First-principles data

| Compound | Space group | Theory | Remark | Mean sound velocity (Debye average) [km s⁻¹] | Maximum sound velocity over all directions [km s⁻¹] | Minimum acoustic velocity v_min over all propagation directions [km s⁻¹] | Polycrystalline acoustic impedance [MRayl] | Cahill–Watson–Pohl κ_L,min at T = 300 K [W/m-K] |
|---|---|---|---|---|---|---|---|---|
| Tl2Cu2HfTe4 | C222 | r2SCAN+rVV10 | - | 1.47 | 2.78 | 1.13 | 20.0 | 0.30 |
| La2CoGaO6 | R-3 | DFT (PBEsol) | - | 2.75 | 6.58 | 1.56 | 43.7 | 1.04 |
| ZnIn2SnN4 | I-42m | DFT (r2SCAN) | - | 3.30 | 6.30 | 2.16 | 38.9 | 0.96 |
| mullite-type PbAlO(BO3) | - | DFT (r2SCAN) | - | 3.15 | 6.21 | 1.54 | 31.7 | 1.04 |
| scheelite-type NaReO4 | - | DFT (r2SCAN) | - | 1.90 | 3.22 | 1.59 | 17.2 | 0.61 |
| MgB2C2 | Pbcn | DFT (r2SCAN) | - | 6.49 | 16.10 | 3.46 | 27.7 | 1.74 |
| ScRh3B2 | P-62m | DFT (r2SCAN) | metallic, and in good metals electrons carry most of the heat | 3.95 | 6.86 | 3.03 | 55.4 | 1.17 |
| Ba2PbBi2 | Immm | DFT (PBEsol) | metallic, and in good metals electrons carry most of the heat | 1.65 | 3.04 | 1.11 | 21.6 | 0.28 |
| SrUO4 | R-3m | DFT (r2SCAN) | - | 2.92 | 5.70 | 1.95 | 41.6 | 0.92 |